DFT results

At the r2SCAN+rVV10 level, the band of the Si-O stretch of OH bonded to Si (mixed with the bend of OH bonded to Si; motion of the slab's own bonds; 9 modes per cell) at the reacting site before the step O-SiMe3* + AlCl3 → O-AlCl2* + SiMe3Cl (earlier: SiMe3(NMe2) binds at O-H and loses NMe2 as HNMe2) on alpha-cristobalite SiO₂ (101) surface carrying 4.9 × 10¹⁴ single silanols/cm² (1.6 nm² supercell) shows an average bond length for the stretching mode of 1.631 angstrom, a Cartesian force constant of the bonded pair projected onto the bond axis of 26.2 eV/Å² and a contribution of the assigned motion to the band of 55 %.